Computed values

We ran GGA-PBEsol on NaGaSe2 (No. 122) and found that its me* is 0.20 m_e.